Computed values

Compound  Space group  Case  Functional  Remark  Result
Al5P3AsSb  R3m  (11-20) surface, 8.0 Å film  DFT (LDA)  doubtful: it includes the strain energy of another functional's geometry  surface energy γ 0.84 J/m2
FrHPo  Amm2, No. 38  -  hybrid DFT (HSE06)  doubtful: the k-mesh, or the interpolation on it, may be too coarse  theoretical gap between the highest occupied and lowest unoccupied levels 0.173 eV; theoretical maximum gap around the Fermi energy 0.232 eV
AsBiSb2Sn2Zn2  P1, No. 1  -  SG4  -  density of states within about 0.4 eV of the Fermi energy 0.081 states/eV per atom; ΔE_mix vs. Cc ZnSnAsSb and Cc ZnSnBiSb 6.592 meV atom⁻¹
HfN6TiZr4  Pm, No. 6  C(N) (next to 2 Ti and 4 Zr), 1 in 12  MACE-MPA-0 (machine-learned potential)  -  energy of substitution 1.31 eV
Ti5Co3Al2  P4/mmm  (101) surface, 11.3 Å film  DFT (r2SCAN)  doubtful  surface energy γ 2.39 J/m2
F5GaGe  C2/c, No. 15  -  SevenNet-0 (machine-learned potential)  doubtful: it relaxed to a cell whose proportions differ from the given one's by over 8%  cell volume per atom 14.9 A^3/atom
GaRu4Ti5  P4/mmm, No. 123  -  mBEEF  doubtful  density of states within about 0.2 eV of the Fermi energy 0.463 states/eV per atom
La2SbSe (11-20)  R-3m, No. 166  8.9 Å film  DFT (r2SCAN)  -  average nearest-neighbour interatomic distance 3.043 Å; film thickness t from the outermost nuclear positions 7.119 Å; shortest interatomic contact 2.974 Å
Hf3Se4Te2  C2/m, No. 12  2D form, 2 layers  DFT (r2SCAN)  -  CBM depth below vacuum 4.89 eV
BrCsHgI2 (110)  P2_1/m, No. 11  10.2 Å film  hybrid DFT (HSE06)  -  theoretical direct gap E_g,dir 3.624 eV
Al4Mo11Nb  Amm2, No. 38  -  AM05  -  density of states within about 0.4 eV of the Fermi energy 0.427 states/eV per atom
Si2Ti  P3_212, No. 153  Mg(Ti), 1 in 9  hybrid DFT (HSE06)  -  density of states within about 0.4 eV of the Fermi energy 0.306 states/eV per atom